Task: estimate the r²SCAN result for Ni5Si (space group Amm2).
Answer: Ni 3d orbital occupancy per atom 8.9, barycentre of the filled part of the Ni 3d band referenced to the Fermi energy -2.22 eV, Si 3p orbital occupancy per atom 3.1 and barycentre of the filled part of the Si 3p band referenced to the Fermi energy -5.43 eV

Task: estimate the r²SCAN result for Ni12In3Sb (space group P4/mmm).
Answer: Ni 3d orbital occupancy per atom 8.9, barycentre of the filled part of the Ni 3d band referenced to the Fermi energy -1.78 eV, In 5s orbital occupancy per atom 1.3, barycentre of the filled part of the In 5s band referenced to the Fermi energy -6.64 eV, In 5p orbital occupancy per atom 2.5 and barycentre of the filled part of the In 5p band referenced to the Fermi energy -4.05 eV

Q: What does r2SCAN+U+rVV10 give for HgVSbCl6 (space group P312)?
A: The Sb 5p orbital occupancy per atom is 1.9, the Cl 3p orbital occupancy per atom is 5.4 and the occupied Cl 3p band center relative to the valence band maximum is -3.28 eV.

Task: estimate the r2SCAN+rVV10 result for UO(P2O7) (space group C2/m).
Answer: O 2p orbital occupancy per atom 4.7 and occupied O 2p band center relative to the valence band maximum -3.16 eV

Q: What does r2SCAN+rVV10 give for Ba2AuGaTe5 (space group Cmc2_1)?
A: The Ga 4p orbital occupancy per atom is 2.0, the Te 5s orbital occupancy per atom is 1.8, the barycentre of the filled part of the Te 5s band referenced to the Fermi energy is -11.46 eV, the Te 5p orbital occupancy per atom is 4.7 and the barycentre of the filled part of the Te 5p band referenced to the Fermi energy is -2.90 eV.

Task: estimate the r²SCAN result for Ba2Pt3AuZn4 (space group P-4m2).
Answer: Zn 3d orbital occupancy per atom 10 and barycentre of the filled part of the Zn 3d band referenced to the Fermi energy -7.32 eV

Task: estimate the r²SCAN result for Fr2TaPo3O12 (space group R-3m).
Answer: Ta 5d orbital occupancy per atom 2.3, barycentre of the filled part of the Ta 5d band referenced to the Fermi energy -4.33 eV, Po 6p orbital occupancy per atom 1.3, barycentre of the filled part of the Po 6p band referenced to the Fermi energy -5.79 eV, O 2p orbital occupancy per atom 4.9 and barycentre of the filled part of the O 2p band referenced to the Fermi energy -2.96 eV

Q: What does r2SCAN+U give for K2NpHfO6 (space group Fm-3m)?
A: The Hf 5d orbital occupancy per atom is 1.7, the occupied Hf 5d band center relative to the valence band maximum is -2.78 eV, the O 2p orbital occupancy per atom is 4.8 and the occupied O 2p band center relative to the valence band maximum is -1.81 eV.

Task: estimate the r²SCAN result for VSnSb (space group Fmmm).
Answer: Sb 5s orbital occupancy per atom 1.7, barycentre of the filled part of the Sb 5s band referenced to the Fermi energy -9.73 eV, Sb 5p orbital occupancy per atom 3.3 and barycentre of the filled part of the Sb 5p band referenced to the Fermi energy -3.66 eV

Q: What does r2SCAN+rVV10 give for C15H21NO2 (space group P-1)?
A: The C 2p orbital occupancy per atom is 2.9, the occupied C 2p band center relative to the valence band maximum is -4.07 eV, the H 1s orbital occupancy per atom is 0.7, the occupied H 1s band center relative to the valence band maximum is -5.09 eV, the O 2p orbital occupancy per atom is 4.7 and the occupied O 2p band center relative to the valence band maximum is -2.80 eV.

Task: estimate the r²SCAN result for ordered W2.5Mo0.5Cr2 (space group P4/mmm).
Answer: W 5d orbital occupancy per atom 4.8, barycentre of the filled part of the W 5d band referenced to the Fermi energy -3.08 eV, Mo 4d orbital occupancy per atom 5.3, barycentre of the filled part of the Mo 4d band referenced to the Fermi energy -3.05 eV, Cr 3d orbital occupancy per atom 5.2 and barycentre of the filled part of the Cr 3d band referenced to the Fermi energy -2.29 eV

Task: estimate the r2SCAN+rVV10 result for Ba2SnBiSb (space group Pmmn).
Answer: Sb 5p orbital occupancy per atom 4.2 and barycentre of the filled part of the Sb 5p band referenced to the Fermi energy -1.99 eV

Task: estimate the r²SCAN result for MgGeF6 (space group P312).
Answer: Ge 4s orbital occupancy per atom 0.5, occupied Ge 4s band center relative to the valence band maximum -6.53 eV, Ge 4p orbital occupancy per atom 0.7, occupied Ge 4p band center relative to the valence band maximum -3.74 eV, F 2p orbital occupancy per atom 5.7 and occupied F 2p band center relative to the valence band maximum -1.54 eV

Task: estimate the r2SCAN+U result for CaCo3Pd4O12 (space group Im-3).
Answer: Co 3d orbital occupancy per atom 7.1, barycentre of the filled part of the Co 3d band referenced to the Fermi energy -3.93 eV, Pd 4d orbital occupancy per atom 8.0, barycentre of the filled part of the Pd 4d band referenced to the Fermi energy -4.31 eV, O 2p orbital occupancy per atom 5.0 and barycentre of the filled part of the O 2p band referenced to the Fermi energy -4.32 eV

Q: What does r²SCAN give for Pd4Au5 (space group Immm)?
A: The Pd 4d orbital occupancy per atom is 9.4, the barycentre of the filled part of the Pd 4d band referenced to the Fermi energy is -2.02 eV, the Au 5d orbital occupancy per atom is 9.7 and the barycentre of the filled part of the Au 5d band referenced to the Fermi energy is -3.99 eV.

Q: What does r2SCAN+U give for FeAs2O6 (space group C2/m)?
A: The O 2p orbital occupancy per atom is 4.9 and the occupied O 2p band center relative to the valence band maximum is -4.48 eV.